Computed values

| Compound | Space group | Method | Result |
|---|---|---|---|
| Ti2Fe4BaO11 | C2/c | r2SCAN+U | average electron effective mass 3.30 m_e |
| CuIn | C2/m | r²SCAN | optical absorption per unit volume of a small spherical particle in water between 400 and 700 nm 10 μm²/μm³; optical absorption per unit volume of a small spherical particle in water between 700 and 1350 nm 3.5 μm²/μm³ |
| LaAg3 | P63/mmc | r²SCAN | optical absorption per unit volume of a small spherical particle in water between 400 and 700 nm 32 μm²/μm³; optical absorption per unit volume of a small spherical particle in water between 700 and 1350 nm 4.1 μm²/μm³ |
| CsHSeO3 | P-1 | r²SCAN | convex hull distance ΔE_hull 0.0 meV per atom; atomization energy per atom 3.63 eV atom⁻¹; mass density 4.03 g/cm3 |